Calculated properties

tetragonal B2NP (P-4m2), (110) in-plane biaxial strain of +3%
functional: GFN1-xTB (tight binding)
theoretical minimum direct energy gap: 2.846 eV